{"formula": "orthorhombic LiGe₂N₃ (110) surface", "sg": "Cmc2₁, No. 36", "xc": "DFT-r2SCAN", "surface formation energy [J m⁻²]": 1.52}
{"formula": "low-temperature Mn₄Al₁₁ (10-1) surface", "xc": "DFT-r2SCAN", "surface formation energy [J m⁻²]": 1.41}
{"formula": "InAsTe3", "sg": "R3m", "case": "(01-18) surface", "xc": "r2SCAN+rVV10", "surface formation energy [J m⁻²]": 0.33}
{"formula": "orthorhombic V₂MnSi₆ (100) surface", "sg": "C222, No. 21", "xc": "DFT-r2SCAN", "surface formation energy [J m⁻²]": 2.02}
{"formula": "G-phase Ta₆Co₁₆Ge₇ (100) surface", "xc": "DFT-r2SCAN", "surface formation energy [J m⁻²]": 2.36}
{"formula": "tetragonal Na₂MnSnS₄ (112) surface", "sg": "I-4, No. 82", "xc": "DFT-r2SCAN", "remark": "may be polar", "surface formation energy [J m⁻²]": 0.58}
{"formula": "tetragonal KAg₉Zn₂ (001) surface", "sg": "I4₁/amd, No. 141", "xc": "DFT-r2SCAN", "surface formation energy [J m⁻²]": 0.78}
{"formula": "orthorhombic Cu₂SnTe₂S (100) surface", "sg": "Cmc2₁, No. 36", "xc": "DFT-r2SCAN", "surface formation energy [J m⁻²]": 0.17}
{"formula": "orthorhombic HfAsTe (011) surface", "sg": "Immm, No. 71", "xc": "r2SCAN+rVV10", "surface formation energy [J m⁻²]": 0.57}
{"formula": "tetragonal Fe₃Co₄Ge (113) surface", "sg": "P4/mmm, No. 123", "xc": "DFT-r2SCAN", "surface formation energy [J m⁻²]": 2.45}
{"formula": "rhombohedral Fe₃CoGa (10-14) surface", "sg": "R-3m, No. 166", "xc": "DFT-r2SCAN", "surface formation energy [J m⁻²]": 2.41}
{"formula": "kosmochlor (NaCrSi₂O₆)", "case": "(110) face", "xc": "r2SCAN+U", "surface formation energy [J m⁻²]": 1.18}
{"formula": "L12 TaRh₃ (221) surface", "xc": "DFT-r2SCAN", "surface formation energy [J m⁻²]": 2.83}
{"formula": "tetragonal Mn₂CoB₂ (201) surface", "sg": "P4/mbm, No. 127", "xc": "DFT-r2SCAN", "surface formation energy [J m⁻²]": 2.65}
{"formula": "TeBr2", "sg": "P1", "case": "(11-1) surface", "xc": "r2SCAN+rVV10", "remark": "perhaps lowered by a distortion", "surface formation energy [J m⁻²]": 0.24}
{"formula": "monoclinic CaSc₂Te₄ (110) surface", "sg": "P2/m, No. 10", "xc": "r2SCAN+rVV10", "surface formation energy [J m⁻²]": 0.58}